Simulation summary

Calculations on TlVF₈ (Amm2) (uniaxial [001] strain of +2%, laterally clamped) with HSE06 yield an electron effective mass of 0.55 m₀. Calculations on GeSnC (P2/c) with BEEF-vdW yield a calculated energy gap of 0.00 eV. Calculations on CaCrRh₂ (P4/mmm) with PBEsol+DMFT yield a highest long-lived on-site d-electron moment in the paramagnetic (PM) phase of 2.452 μ_B and a largest instantaneous d-shell magnetic moment of 2.996 μ_B. With r²SCAN, we obtain for MoRu₁₂ (Im3̄) ((001) in-plane biaxial strain of -0.75%) a volume per atom of 14.1 Å3/atom.